Computed values

| Compound | Symmetry | Method | Longest distance from Cu to its first shell of neighbours [Å] |
|---|---|---|---|
| Cu2MnGeS4 | Pmn21 | GGA-PBE | 2.328 |